Calculated properties

When Na substituting for Mg in MgBrAt (C2/m) (1 in 12) is calculated with DSH (remark: doubtful: the k-mesh, or the interpolation on it, may be too coarse), the calculated maximum bandgap in the neighbourhood of the Fermi energy is 3.194 eV, the total magnetic moment per cell is 1 Bohr magnetons and the maximum local spin moment is 0.283 Bohr magnetons. We ran r2SCAN+D4 on a two-dimensional structure of BiSbSe3 (Pmn21) (layer number N = 1) (remark: doubtful) and found that its electron affinity is 4.30 eV. When BaMgZr2O6 (I-42m) is calculated with DFT-HSE06, the average volume per atom is 13.2 Å3/atom. We ran r2SCAN+D3(BJ)-ATM on the (010) double perovskite Ca2ScOsO6 surface (thickness t = 8.4 Å) (remark: not the ground state) and found that its maximum local spin moment is 1.580 Bohr magnetons. We ran DFT-HSE06 on Mg5In (R32) and found that its calculated VBM–CBM gap is 0.00 eV. We ran DFT (LDA) on sulfur incorporated on the tellurium sublattice (site 2 of 3) in Zn2SeTe (Cm) (sublattice concentration 1/9) and found that its calculated maximum bandgap in the neighbourhood of the Fermi energy is 0.658 eV and its calculated energy separation between the highest filled and lowest empty states is 0.658 eV. In experiments on undoped ZnSe0.5Te0.5 (alloy, F-43m), the band gap is 2.3 eV. We ran DD-RSH-CAM on indium incorporated on the strontium sublattice in cubic strontium titanium trioxide (Pm-3m) (sublattice concentration 1/8) (remark: doubtful) and found that its calculated maximum bandgap in the neighbourhood of the Fermi energy is 1.606 eV. Experimentally, undoped SrTiO3 (Pm-3m) has a band gap of 3.2 eV (bulk). When a neutral W-on-Ni antisite (site 2 of 2) in WPtNi2 (I-4m2) (36-atom cell, from the pure elements) is calculated with DFT-HSE06 (remark: doubtful: it includes the strain energy of another functional's geometry), the energy of formation is 1.33 eV. When Mg2YAg (F-43m) is calculated with r2SCAN+D3(BJ)+SOC (remark: doubtful: it includes the strain energy of another functional's geometry), the E_f is -0.19 eV atom⁻¹. We ran DFT-r2SCAN on a (001) slab of yttrium hypocarbide (Y2C) (Fd-3m) (thickness t = 12.8 Å) and found that its density of states within about 0.2 eV of the Fermi energy is 0.668 states/eV per atom. When Co2Ag3Al2 (P-1) is calculated with DFT-r2SCAN, the average volume per atom is 14.3 Å3/atom. We ran DFT-r2SCAN on YPt2Al3 (P-3m1) (remark: doubtful) and found that its density of states within about 0.4 eV of the Fermi energy is 0.354 states/eV per atom. When a two-dimensional structure of nickel disulphide (NiS2) (P21/c) (layer number N = 1) is calculated with rVV10, the cleaving energy is 0.49 J m-2. We ran HISS on bismuth incorporated on the platinum sublattice (site 4 of 4) in a sheet of Pt4S3Se5 (x_Bi = 8.33%) (remark: doubtful) and found that its electron affinity is 4.91 eV. We ran DFT-r2SCAN on the (100) IrPdZnSn surface (I-4m2) (thickness t = 6.2 Å) and found that its surface energy is 1.30 J m-2. When the (100) surface of Ti2Ta2Zn (Fmmm) (5.2 Å film) is calculated with DFT-HSE06, the density of states within about 0.2 eV of the Fermi energy is 0.838 states/eV per atom. When a neutral carbon-site vacancy in VW2CN2 (P3m1) (supercell of 24 atoms) is calculated with PBEsol+DMFT, the largest screened d-shell local moment in the paramagnetic phase is 0.204 Bohr magnetons and the largest instantaneous d-shell magnetic moment is 1.763 Bohr magnetons. We ran DFT-PBEsol on MgCN2 (I-42d) and found that its electron effective mass is 0.75 m0. When Y2NbIr3 (P63/mmc) is calculated with DFT-r2SCAN, the density of states within about 0.4 eV of the Fermi energy is 0.631 states/eV per atom. We ran r2SCAN+SOC on Ag5Sn (R32) (remark: doubtful: it includes the strain energy of another functional's geometry) and found that its E_f is 0.01 eV atom⁻¹. When the (110) surface of Ta3Pt4 (I4/mmm) (9.5 Å film) is calculated with r2SCAN+SOC, the work function is 4.87 eV. We ran r2SCAN+D3(BJ) on the (110) surface of Ti2Pd2GaBi (I-42d) (4.3 Å film) and found that its surface energy is 1.59 J m-2. We ran rMS-RPBEl on Ge2Si5C (P3m1) and found that its density of states within about 0.4 eV of the Fermi energy is 0.061 states/eV per atom. When the (010) Ca2VO4 surface (Pbam) (thickness t = 13.7 Å) is calculated with r2SCAN+D3(BJ)-ATM, the ionization energy is 2.86 eV.